Simulation summary

Q: What does rVV10 give for As3SeS2Cl3 (P1, triclinic) (P1 atomic arrangement with 40% mixed pairs)?
A: The E_form is -0.43 eV atom⁻¹.

Task: estimate the GGA-PBEsol result for the mercury zinc telluride HgZn4Te5 (R3m, rhombohedral) ([0001] axis strained uniaxially by +1%).
Answer: electron band mass 0.05 mₑ

Q: What does optB88-vdW give for NbWPd8 intermetallic (P4/m, tetragonal)?
A: The electronic density of states near the Fermi level (within about 0.2 eV) is 0.712 states/eV per atom.

Task: estimate the EAM (force field) result for Fe3Cu2 intermetallic (P-3m1, trigonal).
Answer: atomic volume 14.0 Å³/atom

Task: estimate the DFT-LDA result for C7H3F2N (P2_1/m, monoclinic) (under 4 GPa pressure).
Answer: electron band mass 3.83 mₑ

Task: estimate the MACE-MPA-0 (machine-learned potential) result for ZrSiC2 (P3m1, trigonal) (under biaxial strain of +1.5% in the (0001) plane).
Answer: elastic strain energy 3.827 meV atom⁻¹ and avg. in-plane stress (+ = tension) 3.064 GPa

Task: estimate the mBJ result for carbon disulfide (P4_2/mnm, tetragonal) (under 0.5 GPa pressure).
Answer: calculated minimum direct energy gap 3.371 eV

Task: estimate the TM result for MnFe2Pb3 intermetallic (Cmmm, orthorhombic).
Answer: calculated band gap Eg 0.00 eV

Task: estimate the EV93 result for Cr2PdCu intermetallic (P4/mmm, tetragonal).
Answer: magnetization M 0.00 μB/atom

Q: What does HSE give for H2Pb2O3 (P-3m1, trigonal)?
A: The calculated band gap Eg is 1.52 eV.

Task: estimate the Stillinger-Weber (force field) result for Zn2SeTe (P3m1, trigonal).
Answer: stiffness matrix element C44 25.94 GPa, isotropic Poisson ratio (VRH) 0.318, polycrystalline longitudinal sound velocity 4.636 km/s, polycrystalline transverse sound velocity 2.393 km/s and Debye temperature (elastic) 270.6 K

Task: estimate the r²SCAN result for Ag2Cu2Al intermetallic (Imm2, orthorhombic).
Answer: E_form 0.00 eV atom⁻¹